DFT results

| compound | space group | lab value | theory | remark | calculated band gap [eV] |
|---|---|---|---|---|---|
| La$_3$Rh$_2$Ag$_2$Ge$_4$ | Immm | - | r²SCAN | - | 0.0 |
| SrSn$_3$Cl$_8$ | Pm$\bar{3}$m | - | HSE06 | - | 3.5 |
| C$_{10}$H$_{22}$I$_2$N$_{10}$NiS$_2$ | P$\bar{1}$ | - | r²SCAN+rVV10 | - | 3.3 |
| La$_3$Co$_7$Ni$_2$ | R$\bar{3}$m | - | r²SCAN | - | 0.0 |
| Ca6Se5S | C2/m | - | HSE06 | - | 3.0 |
| RbK2MgBr5 | Immm | - | HSE06 | - | 5.0 |
| Mg$_2$Co$_3$Cu | R$\bar{3}$m | - | r²SCAN | - | 0.0 |
| Na2CuNiF7 | Imma | - | HSE06 | - | 1.9 |
| Mg2NiIn3 | Cmcm | - | r²SCAN | - | 0.0 |
| MgScNb$_2$N$_4$ | P2/m | - | r²SCAN | - | 0.0 |
| La$_9$Sb$_{16}$Br$_3$ | P6$_3$/m | - | HSE06 | - | 0.4 |
| Sr$_2$CoRhO$_6$ | C2/m | - | r²SCAN+U | - | 0.0 |
| Mg$_7$Si$_8$O$_{22}$F$_2$ | Pnnm | - | HSE06 | - | 6.9 |
| Rb3Ag2CeF9 | P-3m1 | - | r²SCAN | - | 0.2 |
| Na$_3$Th$_2$PaTe$_6$ | C2/m | - | HSE06 | - | 0.0 |
| ZrI$_2$ | Pmn2$_1$ | band gap = 0.1 eV (β (WTe2 type), approximate, electrical) | r²SCAN+rVV10 | - | 0.3 |
| Sc2 Te6 Tl3 U1 | C2/m, #12 | - | r²SCAN+rVV10 | - | 0.6 |
| Ti6FeAl2 | P-62m | - | r²SCAN | - | 0.0 |
| BaHg$_2$F$_8$ | C2 | - | HSE06 | - | 2.2 |
| Cl1 F2 Nd1 | Cmcm, #63 | - | HSE06 | 4f levels left out | 6.6 |
| Pb7SnTe8 | Fm-3m | - | HSE06 | - | 0.7 |
| LuTeAt | Pmmn | - | HSE06 | - | 1.9 |
| Hf1 O9 Si3 Sr1 | P-6c2, #188 | - | HSE06 | - | 6.5 |
| C$_8$H$_5$NO$_5$ | P2$_1$/c | - | HSE06 | - | 3.0 |
| Sr$_2$AlTiS$_5$ | Cmc2$_1$ | - | HSE06 | - | 2.4 |
| Ce1 F6 Tl2 | Immm, #71 | - | HSE06 | - | 2.6 |
| CsCrVCl$_6$ | P312 | - | HSE06 | - | 2.0 |
| Cs$_3$KCd$_2$Pb$_2$ | Pm | - | HSE06 | - | 0.6 |
| HfNb2Se6 | C2/m | - | HSE06 | - | 0.0 |
| HfZrMnFe | F$\bar{4}$3m | - | r²SCAN | - | 0.0 |
| PdPtF$_6$ | P2$_1$/c | - | HSE06 | - | 3.1 |
| CuCdF$_4$ | I4/mcm | - | HSE06 | - | 5.5 |